Simulation summary

At the ωB97X-D3(BJ) level, gaseous YMe3⁺ (doublet, cation of: trimethylyttrium) shows a minimum Y–C distance between central atom and ligand of 2.252 angstrom, a longest Y–C distance from the central atom to a ligand of 2.654 angstrom, a C-Y-C bond angle (min.) of 99 degrees and a max. bond angle C-Y-C of 103 degrees.